Q: What does rigid-ion Morse (force field) give for Sn3Sr2BaO9 (P-3m1, no. 164)?
A: The compression modulus is 155 GPa.

Task: estimate the DFT-PBE result for Nb3CN2 (Immm).
Answer: formation energy -0.90 eV per atom